HSE06 hybrid DFT predicts that MgCd3S4 (R3m) (-3% biaxial strain in the (10-10) plane) has a c-axis lattice parameter of 39.16 angstrom, a density ρ of 4.226 g/cc, a mean distance to the closest neighbouring atom of 2.485 angstrom, a smallest first-neighbour distance of magnesium of 2.415 angstrom, a d_max from Mg to its first coordination shell of 2.488 angstrom and a relative change in the (10-10) interplanar spacing of 3.195 %. HSE06+D3 predicts that H2AsPZrO6 (P3m1) (remark: doubtful: two programs disagree under rVV10) has a c-axis lattice parameter of 5.500 angstrom. HSE06 hybrid DFT predicts that Mg4HgZnTe6 (P3m1) (remark: doubtful: two programs disagree under PBEsol) has a c-axis lattice parameter of 22.31 angstrom. r2SCAN meta-GGA gives GaBNP (P3m1) (-4.5% biaxial strain in the (10-10) plane) a c-axis lattice parameter of 5.119 angstrom, a density ρ of 4.751 g/cc, a mean distance to the closest neighbouring atom of 1.737 angstrom, a smallest first-neighbour distance of phosphorus of 1.930 angstrom, a d_max from P to its first coordination shell of 1.976 angstrom and a relative change in the (10-10) interplanar spacing of 1.887 %. r2SCAN meta-GGA predicts that rutile SnO2 (+1.5% biaxial strain in the (100) plane) has a c-axis lattice parameter of 3.256 angstrom, a density ρ of 6.798 g/cc, a mean distance to the closest neighbouring atom of 2.062 angstrom, a smallest first-neighbour distance of oxygen of 2.062 angstrom, a d_max from O to its first coordination shell of 2.085 angstrom and a relative change in the (100) interplanar spacing of -1.919 %. When unstrained SnO2 (P42/mnm) is measured, the density is 6.95 g/cm³ (298 K). When unstrained SnO2 (tetragonal, P42/mnm) is measured, a = 4.737, c = 3.185 Å. r2SCAN+D3(BJ) predicts that Sr3Bi2Se6 (R-3m) (-1% uniaxial strain along [1-100]) has a c-axis lattice parameter of 61.64 angstrom, a density ρ of 5.886 g/cc, a mean distance to the closest neighbouring atom of 2.998 angstrom, a smallest first-neighbour distance of strontium of 3.071 angstrom, a d_max from Sr to its first coordination shell of 3.085 angstrom and a mean ε_trans of 0.307 %. HSE06 hybrid DFT predicts that RbLiGa2S4 (I-4) (+2% biaxial strain in the (100) plane) has a c-axis lattice parameter of 9.308 angstrom, a density ρ of 3.037 g/cc, a mean distance to the closest neighbouring atom of 2.442 angstrom, a smallest first-neighbour distance of gallium of 2.283 angstrom, a d_max from Ga to its first coordination shell of 2.342 angstrom and a relative change in the (100) interplanar spacing of -1.553 %. HSE06 hybrid DFT gives ZrTiNi2Ge2 (R3m) (remark: doubtful: two programs disagree under PBEsol) a c-axis lattice parameter of 19.89 angstrom. r2SCAN meta-GGA predicts that Lu2Al2GaN5 (R-3m) (-1.2% uniaxial strain along [1-100]) has a c-axis lattice parameter of 37.63 angstrom, a density ρ of 8.616 g/cc, a mean distance to the closest neighbouring atom of 2.128 angstrom, a smallest first-neighbour distance of nitrogen of 2.082 angstrom, a d_max from N to its first coordination shell of 2.294 angstrom and a mean ε_trans of 0.364 %. HSE06+D3 predicts that VPO5 (P4/nmm) (remark: doubtful: two programs disagree under rVV10) has a c-axis lattice parameter of 4.348 angstrom. GGA-PBEsol predicts that TlHHfF6 (P1) has a c-axis lattice parameter of 6.281 angstrom, a density ρ of 5.048 g/cc and a mean distance to the closest neighbouring atom of 1.756 angstrom. r2SCAN meta-GGA predicts that CsCO3 (R-3c) (remark: doubtful: two programs disagree under PBEsol) has a c-axis lattice parameter of 22.57 angstrom.